compound & space group & system & functional & remark & result \\
\hline
beta-PtO2 & Pnnm & temperature: 300, grain: 20, mass of: O, mass: 64.0 & Boltzmann equation in the hybrid HSE06, with O's mass set to 64 & - & average κ$_L$ at 300 K (HSE06 BTE, one element's mass modified) 26.21 W m⁻¹ K⁻¹; largest principal value of the HSE06 BTE lattice thermal conductivity tensor at 300 K after mass substitution on one element 34.87 W m⁻¹ K⁻¹; HSE06 Boltzmann-transport lattice thermal conductivity κ$_l$ along the poorest-conducting direction at 300 K after mass substitution on one element 21.80 W m⁻¹ K⁻¹; HSE06 BTE anisotropy factor of κ$_{lat}$ (max/min over directions) at T = 300 K with the mass of one atomic species changed 1.60; HSE06-BTE mean phonon thermal conductivity κ$_{ph}$ at 300 K with no isotope disorder and the mass of one element substituted 26.45 W m⁻¹ K⁻¹; mean frequency-normalised phonon broadening at 300 K from HSE06 Boltzmann transport with one element's atomic mass artificially changed 0.82 % \\
chalcopyrite MgSiAs$_2$ & - & temperature: 300, mass of: Si, mass: 116.2 & Boltzmann equation in the hybrid HSE06, with Si's mass set to 116.2 & - & average κ$_L$ at 300 K (HSE06 BTE, one element's mass modified) 14.55 W m⁻¹ K⁻¹; largest principal value of the HSE06 BTE lattice thermal conductivity tensor at 300 K after mass substitution on one element 15.47 W m⁻¹ K⁻¹; HSE06 Boltzmann-transport lattice thermal conductivity κ$_l$ along the poorest-conducting direction at 300 K after mass substitution on one element 14.09 W m⁻¹ K⁻¹; HSE06 BTE anisotropy factor of κ$_{lat}$ (max/min over directions) at T = 300 K with the mass of one atomic species changed 1.10; HSE06-BTE mean phonon thermal conductivity κ$_{ph}$ at 300 K with no isotope disorder and the mass of one element substituted 14.76 W m⁻¹ K⁻¹; mean frequency-normalised phonon broadening at 300 K from HSE06 Boltzmann transport with one element's atomic mass artificially changed 0.62 % \\
Mg$_2$InSbN$_4$ & Pmn2$_1$, no. 31 & temperature: 300, mass of: Mg, mass: 65.4 & Boltzmann equation in the hybrid HSE06, with Mg's mass set to 65.4 & - & average κ$_L$ at 300 K (HSE06 BTE, one element's mass modified) 48.93 W m⁻¹ K⁻¹; largest principal value of the HSE06 BTE lattice thermal conductivity tensor at 300 K after mass substitution on one element 54.99 W m⁻¹ K⁻¹; HSE06 Boltzmann-transport lattice thermal conductivity κ$_l$ along the poorest-conducting direction at 300 K after mass substitution on one element 40.36 W m⁻¹ K⁻¹; HSE06 BTE anisotropy factor of κ$_{lat}$ (max/min over directions) at T = 300 K with the mass of one atomic species changed 1.36; HSE06-BTE mean phonon thermal conductivity κ$_{ph}$ at 300 K with no isotope disorder and the mass of one element substituted 56.80 W m⁻¹ K⁻¹; mean frequency-normalised phonon broadening at 300 K from HSE06 Boltzmann transport with one element's atomic mass artificially changed 0.41 % \\
La$_2$Sn$_2$O$_7$ pyrochlore & - & temperature: 300, grain: 20, mass of: La, mass: 24.3 & Boltzmann equation in the hybrid HSE06, with La's mass set to 24.3 & - & average κ$_L$ at 300 K (HSE06 BTE, one element's mass modified) 7.59 W m⁻¹ K⁻¹; largest principal value of the HSE06 BTE lattice thermal conductivity tensor at 300 K after mass substitution on one element 7.59 W m⁻¹ K⁻¹; HSE06 Boltzmann-transport lattice thermal conductivity κ$_l$ along the poorest-conducting direction at 300 K after mass substitution on one element 7.59 W m⁻¹ K⁻¹; HSE06 BTE anisotropy factor of κ$_{lat}$ (max/min over directions) at T = 300 K with the mass of one atomic species changed 1.00; HSE06-BTE mean phonon thermal conductivity κ$_{ph}$ at 300 K with no isotope disorder and the mass of one element substituted 7.70 W m⁻¹ K⁻¹; mean frequency-normalised phonon broadening at 300 K from HSE06 Boltzmann transport with one element's atomic mass artificially changed 1.86 % \\
karrooite (MgTi2O5) & Cmcm & temperature: 300, mass of: Ti, mass: 178.5 & Boltzmann equation in the hybrid HSE06, with Ti's mass set to 178.5 & - & average κ$_L$ at 300 K (HSE06 BTE, one element's mass modified) 8.45 W m⁻¹ K⁻¹; largest principal value of the HSE06 BTE lattice thermal conductivity tensor at 300 K after mass substitution on one element 10.21 W m⁻¹ K⁻¹; HSE06 Boltzmann-transport lattice thermal conductivity κ$_l$ along the poorest-conducting direction at 300 K after mass substitution on one element 6.74 W m⁻¹ K⁻¹; HSE06 BTE anisotropy factor of κ$_{lat}$ (max/min over directions) at T = 300 K with the mass of one atomic species changed 1.52; HSE06-BTE mean phonon thermal conductivity κ$_{ph}$ at 300 K with no isotope disorder and the mass of one element substituted 8.53 W m⁻¹ K⁻¹; mean frequency-normalised phonon broadening at 300 K from HSE06 Boltzmann transport with one element's atomic mass artificially changed 3.11 % \\
CdZn$_4$Te$_5$ & P3m1, no. 156 & temperature: 300, mass of: Cd, mass: 24.3 & Boltzmann equation in the hybrid HSE06, with Cd's mass set to 24.3 & - & average κ$_L$ at 300 K (HSE06 BTE, one element's mass modified) 9.12 W m⁻¹ K⁻¹; largest principal value of the HSE06 BTE lattice thermal conductivity tensor at 300 K after mass substitution on one element 10.09 W m⁻¹ K⁻¹; HSE06 Boltzmann-transport lattice thermal conductivity κ$_l$ along the poorest-conducting direction at 300 K after mass substitution on one element 7.18 W m⁻¹ K⁻¹; HSE06 BTE anisotropy factor of κ$_{lat}$ (max/min over directions) at T = 300 K with the mass of one atomic species changed 1.41; HSE06-BTE mean phonon thermal conductivity κ$_{ph}$ at 300 K with no isotope disorder and the mass of one element substituted 9.40 W m⁻¹ K⁻¹; mean frequency-normalised phonon broadening at 300 K from HSE06 Boltzmann transport with one element's atomic mass artificially changed 1.05 % \\
CuZn$_2$AlTe$_4$ & I$\bar{4}$2m, no. 121 & temperature: 300, mass of: Al, mass: 67.2 & Boltzmann equation in the hybrid HSE06, with Al's mass set to 67.2 & - & average κ$_L$ at 300 K (HSE06 BTE, one element's mass modified) 10.43 W m⁻¹ K⁻¹; largest principal value of the HSE06 BTE lattice thermal conductivity tensor at 300 K after mass substitution on one element 10.70 W m⁻¹ K⁻¹; HSE06 Boltzmann-transport lattice thermal conductivity κ$_l$ along the poorest-conducting direction at 300 K after mass substitution on one element 10.30 W m⁻¹ K⁻¹; HSE06 BTE anisotropy factor of κ$_{lat}$ (max/min over directions) at T = 300 K with the mass of one atomic species changed 1.04; HSE06-BTE mean phonon thermal conductivity κ$_{ph}$ at 300 K with no isotope disorder and the mass of one element substituted 10.65 W m⁻¹ K⁻¹; mean frequency-normalised phonon broadening at 300 K from HSE06 Boltzmann transport with one element's atomic mass artificially changed 1.08 % \\
AgZn$_2$AlS$_4$ & I$\bar{4}$2m, no. 121 & temperature: 300, mass of: Zn, mass: 200.6 & Boltzmann equation in the hybrid HSE06, with Zn's mass set to 200.6 & - & average κ$_L$ at 300 K (HSE06 BTE, one element's mass modified) 5.13 W m⁻¹ K⁻¹; largest principal value of the HSE06 BTE lattice thermal conductivity tensor at 300 K after mass substitution on one element 5.54 W m⁻¹ K⁻¹; HSE06 Boltzmann-transport lattice thermal conductivity κ$_l$ along the poorest-conducting direction at 300 K after mass substitution on one element 4.31 W m⁻¹ K⁻¹; HSE06 BTE anisotropy factor of κ$_{lat}$ (max/min over directions) at T = 300 K with the mass of one atomic species changed 1.29; HSE06-BTE mean phonon thermal conductivity κ$_{ph}$ at 300 K with no isotope disorder and the mass of one element substituted 5.28 W m⁻¹ K⁻¹; mean frequency-normalised phonon broadening at 300 K from HSE06 Boltzmann transport with one element's atomic mass artificially changed 1.94 % \\
CuGeAsTe & R3m, no. 160 & temperature: 300, mass of: Te, mass: 79.0 & Boltzmann equation in the hybrid HSE06, with Te's mass set to 79 & without scattering by electrons; metallic, and in good metals electrons carry most of the heat; the lattice part leaves out scattering by electrons, so may be too high & average κ$_L$ at 300 K (HSE06 BTE, one element's mass modified) 11.61 W m⁻¹ K⁻¹; largest principal value of the HSE06 BTE lattice thermal conductivity tensor at 300 K after mass substitution on one element 12.06 W m⁻¹ K⁻¹; HSE06 Boltzmann-transport lattice thermal conductivity κ$_l$ along the poorest-conducting direction at 300 K after mass substitution on one element 10.71 W m⁻¹ K⁻¹; HSE06 BTE anisotropy factor of κ$_{lat}$ (max/min over directions) at T = 300 K with the mass of one atomic species changed 1.13; HSE06-BTE mean phonon thermal conductivity κ$_{ph}$ at 300 K with no isotope disorder and the mass of one element substituted 11.85 W m⁻¹ K⁻¹; κ$_L$ along a at 300 K (HSE06 BTE, one element's mass changed) 12.06 W m⁻¹ K⁻¹ \\
FeTi$_2$O$_5$ & Cmcm, no. 63 & temperature: 300, mass of: Fe, mass: 88.9 & Boltzmann equation in the hybrid HSE06, with Fe's mass set to 88.9 & without scattering by spins & average κ$_L$ at 300 K (HSE06 BTE, one element's mass modified) 6.55 W m⁻¹ K⁻¹; largest principal value of the HSE06 BTE lattice thermal conductivity tensor at 300 K after mass substitution on one element 7.42 W m⁻¹ K⁻¹; HSE06 Boltzmann-transport lattice thermal conductivity κ$_l$ along the poorest-conducting direction at 300 K after mass substitution on one element 5.93 W m⁻¹ K⁻¹; HSE06 BTE anisotropy factor of κ$_{lat}$ (max/min over directions) at T = 300 K with the mass of one atomic species changed 1.25; HSE06-BTE mean phonon thermal conductivity κ$_{ph}$ at 300 K with no isotope disorder and the mass of one element substituted 6.56 W m⁻¹ K⁻¹; κ$_L$ along a at 300 K (HSE06 BTE, one element's mass changed) 7.42 W m⁻¹ K⁻¹ \\
Hg$_3$BeS$_4$ & I$\bar{4}$2m, no. 121 & temperature: 300, mass of: Hg, mass: 112.4 & Boltzmann equation in the hybrid HSE06, with Hg's mass set to 112.4 & - & average κ$_L$ at 300 K (HSE06 BTE, one element's mass modified) 1.52 W m⁻¹ K⁻¹; largest principal value of the HSE06 BTE lattice thermal conductivity tensor at 300 K after mass substitution on one element 1.56 W m⁻¹ K⁻¹; HSE06 Boltzmann-transport lattice thermal conductivity κ$_l$ along the poorest-conducting direction at 300 K after mass substitution on one element 1.44 W m⁻¹ K⁻¹; HSE06 BTE anisotropy factor of κ$_{lat}$ (max/min over directions) at T = 300 K with the mass of one atomic species changed 1.09; HSE06-BTE mean phonon thermal conductivity κ$_{ph}$ at 300 K with no isotope disorder and the mass of one element substituted 1.52 W m⁻¹ K⁻¹; mean frequency-normalised phonon broadening at 300 K from HSE06 Boltzmann transport with one element's atomic mass artificially changed 5.04 % \\
Sc2(CN2)3 & R-3c & temperature: 300, grain: 20, mass of: Sc, mass: 114.8 & Boltzmann equation in the hybrid HSE06, with Sc's mass set to 114.8 & - & average κ$_L$ at 300 K (HSE06 BTE, one element's mass modified) 4.96 W m⁻¹ K⁻¹; largest principal value of the HSE06 BTE lattice thermal conductivity tensor at 300 K after mass substitution on one element 6.63 W m⁻¹ K⁻¹; HSE06 Boltzmann-transport lattice thermal conductivity κ$_l$ along the poorest-conducting direction at 300 K after mass substitution on one element 4.13 W m⁻¹ K⁻¹; HSE06 BTE anisotropy factor of κ$_{lat}$ (max/min over directions) at T = 300 K with the mass of one atomic species changed 1.60; HSE06-BTE mean phonon thermal conductivity κ$_{ph}$ at 300 K with no isotope disorder and the mass of one element substituted 4.96 W m⁻¹ K⁻¹; mean frequency-normalised phonon broadening at 300 K from HSE06 Boltzmann transport with one element's atomic mass artificially changed 2.26 % \\
AgZn$_2$GaSe$_4$ & I$\bar{4}$2m, no. 121 & temperature: 300, grain: 20, mass of: Ag, mass: 63.5 & Boltzmann equation in the hybrid HSE06, with Ag's mass set to 63.5 & - & average κ$_L$ at 300 K (HSE06 BTE, one element's mass modified) 4.76 W m⁻¹ K⁻¹; largest principal value of the HSE06 BTE lattice thermal conductivity tensor at 300 K after mass substitution on one element 4.80 W m⁻¹ K⁻¹; HSE06 Boltzmann-transport lattice thermal conductivity κ$_l$ along the poorest-conducting direction at 300 K after mass substitution on one element 4.70 W m⁻¹ K⁻¹; HSE06 BTE anisotropy factor of κ$_{lat}$ (max/min over directions) at T = 300 K with the mass of one atomic species changed 1.02; HSE06-BTE mean phonon thermal conductivity κ$_{ph}$ at 300 K with no isotope disorder and the mass of one element substituted 4.83 W m⁻¹ K⁻¹; mean frequency-normalised phonon broadening at 300 K from HSE06 Boltzmann transport with one element's atomic mass artificially changed 1.70 % \\
PtSO$_4$ & C2/c, no. 15 & temperature: 300, mass of: Pt, mass: 106.4 & Boltzmann equation in the hybrid HSE06, with Pt's mass set to 106.4 & - & average κ$_L$ at 300 K (HSE06 BTE, one element's mass modified) 11.77 W m⁻¹ K⁻¹; largest principal value of the HSE06 BTE lattice thermal conductivity tensor at 300 K after mass substitution on one element 14.97 W m⁻¹ K⁻¹; HSE06 Boltzmann-transport lattice thermal conductivity κ$_l$ along the poorest-conducting direction at 300 K after mass substitution on one element 9.67 W m⁻¹ K⁻¹; HSE06 BTE anisotropy factor of κ$_{lat}$ (max/min over directions) at T = 300 K with the mass of one atomic species changed 1.55; HSE06-BTE mean phonon thermal conductivity κ$_{ph}$ at 300 K with no isotope disorder and the mass of one element substituted 11.79 W m⁻¹ K⁻¹; mean frequency-normalised phonon broadening at 300 K from HSE06 Boltzmann transport with one element's atomic mass artificially changed 1.53 % \\
LiTaTeO$_6$ & R3, no. 146 & temperature: 300, mass of: Li, mass: 23.0 & Boltzmann equation in the hybrid HSE06, with Li's mass set to 23 & - & average κ$_L$ at 300 K (HSE06 BTE, one element's mass modified) 7.68 W m⁻¹ K⁻¹; largest principal value of the HSE06 BTE lattice thermal conductivity tensor at 300 K after mass substitution on one element 10.25 W m⁻¹ K⁻¹; HSE06 Boltzmann-transport lattice thermal conductivity κ$_l$ along the poorest-conducting direction at 300 K after mass substitution on one element 6.39 W m⁻¹ K⁻¹; HSE06 BTE anisotropy factor of κ$_{lat}$ (max/min over directions) at T = 300 K with the mass of one atomic species changed 1.60; HSE06-BTE mean phonon thermal conductivity κ$_{ph}$ at 300 K with no isotope disorder and the mass of one element substituted 7.73 W m⁻¹ K⁻¹; mean frequency-normalised phonon broadening at 300 K from HSE06 Boltzmann transport with one element's atomic mass artificially changed 2.14 % \\
Zn$_2$Sn$_2$AsP$_3$ & C2, no. 5 & temperature: 300, mass of: As, mass: 31.0 & Boltzmann equation in the hybrid HSE06, with As's mass set to 31 & - & average κ$_L$ at 300 K (HSE06 BTE, one element's mass modified) 34.57 W m⁻¹ K⁻¹; largest principal value of the HSE06 BTE lattice thermal conductivity tensor at 300 K after mass substitution on one element 37.11 W m⁻¹ K⁻¹; HSE06 Boltzmann-transport lattice thermal conductivity κ$_l$ along the poorest-conducting direction at 300 K after mass substitution on one element 32.07 W m⁻¹ K⁻¹; HSE06 BTE anisotropy factor of κ$_{lat}$ (max/min over directions) at T = 300 K with the mass of one atomic species changed 1.16; HSE06-BTE mean phonon thermal conductivity κ$_{ph}$ at 300 K with no isotope disorder and the mass of one element substituted 38.80 W m⁻¹ K⁻¹; mean frequency-normalised phonon broadening at 300 K from HSE06 Boltzmann transport with one element's atomic mass artificially changed 0.37 % \\